Simulation summary

HSE06 hybrid DFT predicts that AlGa₄InP₂Sb₄ (Cm) has a formation energy of -0.24 eV/atom.
BEEF-vdW gives As₃BiCa₂Sr₂Zn₂ (Cm) a calculated energy gap of 0.31 eV.
PBEsol+D3 predicts that CsRbH2I4 (I422) has a formation energy of -1.08 eV/atom.
HSE06 hybrid DFT predicts that PtHg5 (Cmmm) (remark: doubtful: it relaxed to a cell whose proportions differ from the given one's by over 8%) has a density of states within about 0.2 eV of the Fermi energy of 0.304 states/eV per atom.
HSE06 hybrid DFT predicts that Co₂FeGa (Fm3̄m) (+2.4% biaxial strain in the (001) plane, other dimensions held) has a density of states within about 0.2 eV of the Fermi energy of 0.563 states/eV per atom, a degree of spin polarisation around EF of -58.27 %, a maximum spin magnetic moment on a single atom of 3.303 Bohr magnetons, a strain energy per atom of 11.40 meV/atom and a mean biaxial stress (tension positive) of 5.914 GPa.
DFT-LDA predicts that Fe₅Ni (P2/m) has a net spin moment of 2.30 Bohr magnetons per atom.
r2SCAN meta-GGA predicts that Si₂TaW₂Zr (Fmm2) has a mean atomic volume of 15.8 Å³ per atom.
PET-OMAD-S (machine-learned potential) gives Hg₄MgS₄Se (R3m) a formation energy of -0.40 eV/atom.